Calculated properties

1. La5NO2Se4 (C2/m): DFT (r2SCAN) E_form -2.7 eV per atom
2. Fe3PtNi3 (#107): DFT (PBEsol) (remark: doubtful: it relaxed to a cell whose proportions differ from the given one's by over 8%) E_form 0.0 eV per atom
3. Pb3Mg2Sn3S8 (Cm): DFT-LDA (remark: doubtful: it includes the strain energy of another functional's geometry) E_form -0.9 eV per atom
4. Ru2Ni3Al5 (#65): revTPSS (remark: doubtful: it includes the strain energy of another functional's geometry) E_form -0.7 eV per atom
5. ZnW2Cu12 (#12): hybrid DFT (HSE06) (remark: doubtful: it includes the strain energy of another functional's geometry) E_form 0.2 eV per atom
6. ZrBi (#129): DFT (PBEsol) E_form -0.4 eV per atom
7. TiNb4C4 (#87): MACE-MPA-0 (machine-learned potential) E_form -0.7 eV per atom
8. RhNi4Al5 (#123): hybrid DFT (HSE06) (remark: doubtful: it includes the strain energy of another functional's geometry) E_form -0.8 eV per atom
9. Ta2Pt3S2Se8 (#12): r2SCAN+D3(BJ)-ATM (remark: doubtful: it includes the strain energy of another functional's geometry) E_form -0.6 eV per atom
10. SnGeSe4 (#11): r2SCAN+D3(BJ) E_form -0.3 eV per atom
11. Zr3As2 (Pnma): hybrid DFT (HSE06) (remark: doubtful: it includes the strain energy of another functional's geometry) E_form -1.2 eV per atom
12. HfZr3Sn2S4Se8 (#8): MACE-MPA-0+D3(BJ) (machine-learned potential) E_form -1.1 eV per atom
13. Ta4Nb3VW4Mo4 (#38): TM (remark: doubtful: it includes the strain energy of another functional's geometry) E_form -0.1 eV per atom
14. RbMnVCl6 (P312): r2SCAN+rVV10 (remark: doubtful: it includes the strain energy of another functional's geometry) E_form -1.8 eV per atom
15. RbKCdO2 (I4mm): r2SCAN-L (remark: doubtful: it includes the strain energy of another functional's geometry) E_form -1.2 eV per atom
16. GaB5N6 (P-62m): PET-OMat-S (machine-learned potential) (remark: doubtful: it includes the strain energy of another functional's geometry) E_form -1.0 eV per atom